Computed values

Ga2Mo5Hf (P-4m2)
functional: HSE06
DOS within ~0.2 eV of E_F: 0.411 states/eV per atom
Hill-averaged shear modulus G_H: 96.16 GPa
Hill Young's modulus E_H: 251.9 GPa
C11: 419.5 GPa
C12: 128.4 GPa
C13: 124.1 GPa

ZrCu2Na2O4 (C2/m)
functional: GGA-PBEsol
remark: without LO-TO splitting
maximum zone-center phonon frequency (no LO-TO splitting): 728 cm^-1

ZnScMg2 (P4mm)
functional: GGA-PBEsol
formation enthalpy: -0.13 eV/atom

TlLi2NO4 (I-42m)
functional: GGA-PBEsol
mean atomic volume: 11.3 Å³/atom